compound & symmetry & system & method & remark & result \\
\hline
Sc$_3$Ru$_2$Co & P4/mmm & (101) facet, thickness t = 11.9 Å & r2SCAN+rVV10 & doubtful: it includes the strain energy of another functional's geometry & surface energy γ 2.5 J m-2 \\
TaNbMoP$_3$ & Cm & - & PET-OMat-S (machine-learned potential) & - & wavenumber of the lowest-lying optical phonon at the Brillouin zone centre (negative if imaginary) 133.6 cm⁻¹ \\
GaAl$_5$P$_3$Sb$_3$ & Pmm2 & neutral Al vacancy (next to 4 P), supercell size: 24 atoms & DD-RSH-CAM & doubtful: the moment doesn't fit the electron count, so bands are partly filled on this k-mesh & theoretical largest E$_g$ near the Fermi energy 0.624 eV; theoretical gap between the highest occupied and lowest unoccupied levels 0.000 eV; total magnetic moment per cell 1.973 μ_B; max. atomic spin moment m$_s$ 0.262 μ_B \\
Ni$_7$Li$_3$Cu$_2$ & Pmm2 & - & HSE & doubtful: it includes the strain energy of another functional's geometry & formation energy from the elements 0.0 eV per atom \\